formula	system	method	remark	log10 of the uptake rate on Cu(111) over that on SiOCH (150 °C)	log10 of the uptake rate on Cu(111) over that on SiOCH (250 °C)
bare Cu(111) vs. methylated a-SiO2 as a SiOCH model (2.8 nm⁻² Si-CH3, 1.4 nm⁻² OH)	initial uptake of RuO4 after the inhibitor (dimethylamino)dimethyl(octyl)silane (100 Pa; a full layer wherever it stays), under 10 Pa of precursor	transition-state theory on r²SCAN+rVV10 (no better than guessing on published processes)	this method missed its lab check on sticking probabilities; first steps on ideal surfaces, not a film's selectivity; one patch of a glass that a learned potential made; the slab may have a lower form; this approach missed its lab check on selectivity; uptake on Cu(111) may be too high; uptake on SiOCH may be too low	9.6	9.4